Computed values

| crystal | symmetry | method | density [g/cm3] | cohesive energy (E_coh) [eV/atom] | N(EF) [per eV per atom] |
|---|---|---|---|---|---|
| Re₃Be₂Si₄ | No. 71 | r²SCAN | 10.51 | 5.78 | 0.45 |